Calculated properties

Crystal; Symmetry; Theory; Remark; Formation energy per atom [eV/atom]; experimental value
Al4N3As; Pmm2; r²SCAN+SOC; doubtful: it includes the strain energy of another functional's geometry; -1.09; -
ordered SnPTe0.5Se0.5; Imm2; PBEsol; -; 0.07; -
HfNb2WN4; Pmm2; HSE06; doubtful: it includes the strain energy of another functional's geometry; -1.08; -
GeSe2; P3121; SevenNet-0 (machine-learned potential); -; -0.22; GeSe2 (phase not stated): formation enthalpy -93.2 kJ/mol (single crystal, 298.15 K, mean of two discrepant calorimetric methods, uncertainty 12 kJ/mol, fluorine combustion)
Ti7InN2; Fm-3m; r²SCAN+SOC; doubtful: it includes the strain energy of another functional's geometry; -0.92; -
Nb2WTiC4; Cm; r²SCAN+SOC; -; -0.23; -
VAg3Cu2; P4/mmm; LDA; "not the ground state; doubtful"; 0.20; -
KRhSSe; R3m; WC; -; -0.76; -
TaCoNiCu; Pmmm; r²SCAN+rVV10; -; 0.01; -
Ti3Ta3C2N4; P3m1; r²SCAN+SOC; -; -1.32; -
chalcopyrite Ga0.5Al0.5P; -; AM05; -; -0.47; -
CaMgAgAuGa; C2221; PET-OMAD-S (machine-learned potential); -; -0.43; -